formula  symmetry  system  method  formation energy [eV]
Ti2Ni3Cu3  R32  neutral point defect Ni_Cu, relative to the pure elements, supercell of 32 atoms  DFT (r2SCAN)  -0.17